Calculated properties

Task: estimate the HISS result for near-interfacial oxygen vacancy in the Al2O3/Al0.25Ga0.75N(0001) system (0.8 Å into the amorphous Al2O3 from interface 1, the Ga face, (0001), of Al0.25Ga0.75N against Al2O3, at a site bonded to 2 Al + 1 Ga) (remark: one site in one model; a lower structure may be missing; the same calculation in HSE06 missed its lab check).
Answer: spacing of the (q/q−1) and (q+1/q) charge transition levels, U_eff = ε(q/q−1) − ε(q+1/q), at q = +1 -0.21 eV

Q: What does rev-vdW-DF2 give for a single substitutional Ir impurity in the surface plane of Rh(100) (remark: this method missed its lab check on pure metals)?
A: The substitution energy E_sub (Ir on the Rh site, elemental solid reference states) is 0.20 eV and the segregation energy E_seg with respect to the same type of site at a depth of 3.7 Å (negative if this site is favoured) is 0.27 eV.

Task: estimate the DFT (r2SCAN) result for a defect pair of an interstitial H atom and Cl incorporated on the Se sublattice in 2H-tungsten diselenide (2H polytype, at the measured lattice, charge -1, Cs symmetry, local vibrational mode: the highest of 3).
Answer: mode kinetic energy fraction on the defect H 0.99 and angle between the c axis and the displacement of the defect H atom 90 degrees

Task: estimate the harmonic transition-state theory on r2SCAN+rVV10//rev-vdW-DF2 result for dissociation of adsorbed CH3CHCH2 into CH3CCH2* and H* on Al-terminated Ni2Al3(10-11) (remark: the same calculation in rev-vdW-DF2 missed its lab check on barriers).
Answer: log10 of the forward rate constant in s⁻¹ at 200 °C 1.1, log10 of the forward rate constant in s⁻¹ at 300 °C 3.2, log10 of the forward rate constant in s⁻¹ at 400 °C 4.7, 300 °C reverse rate constant per site at unit coverages, log10(k/s⁻¹) 5.0 and log10 of the reaction probability per gas-surface collision at 300 °C -0.3

Task: estimate the hybrid DFT (HSE06) result for Lu on Hf's site next to S on O's site in monoclinic HfO2 (P21/c) (in its lowest form at each charge) (remark: not checked against measurements).
Answer: min eig(Pij), elastic dipole tensor, q = +1, EF − E_VBM = 0 (positive for expansion) 12.6 eV, intermediate principal component of the defect elastic dipole in charge state +1, Fermi energy at the valence-band maximum, positive for a defect that expands the host 17.7 eV and largest eigenvalue of the defect force-dipole tensor at charge +1, with the Fermi level at the valence band edge (positive when the defect expands the lattice) 24.7 eV

Task: estimate the r2SCAN+rVV10 result for a gain peak (mostly the antisymmetric C-H stretch of CH3 bonded to N; the 4th highest in wavenumber of 5 such) in the infrared difference spectrum (after less before, reacting groups only, field normal to the surface, 20 cm-1 line width) of the step Hf(NMe2)4 → Hf(NMe2)3* + NMe2* on bare aluminum (111) substrate (1.1 nm² cell) (remark: such values missed their lab check in r2SCAN+rVV10; the product may have lower forms).
Answer: ω_harm 2981 cm⁻¹

Q: What does DFT (r2SCAN) give for B on C's site next to Be on C's site in C (Fd-3m) (in its lowest form at each charge)?
A: The (0/-1) CTL above the VBM is 0.41 eV, the pressure dependence of the (0/-1) level above EV, d(ET − EV)/dP is -1 meV/GPa and the ∂(E_CBM − ε(0/-1))/∂P is 7 meV/GPa.

Q: What does hybrid DFT (HSE06) give for C on Si's site near the interface of nitrided SiO2 on the polar faces of 4H-SiC (0.9 Å into the amorphous SiO2 from interface 2, the C face, (000-1), of 4H-SiC against nitrided SiO2, at a site bonded to 1 C + 3 O) (remark: one site in one model; includes a wider rearrangement of the stack; not converged with the cell's size; its depth differs with its charge; this method missed its lab check)?
A: The spacing of the (q/q−1) and (q+1/q) charge transition levels, U_eff = ε(q/q−1) − ε(q+1/q), at q = +1 is -0.67 eV.